Simulation summary

ordered Sr0.5Ca0.5O (No. 166); DFT (PBE); single-crystal elastic constant C13 51.51 GPa; single-crystal elastic constant C33 180.9 GPa; single-crystal elastic constant C44 62.67 GPa
Sc2Ge2Te5 (No. 164), -3% biaxial strain parallel to (0001), zero out-of-plane strain; r²SCAN+rVV10; computed direct band gap 0.615 eV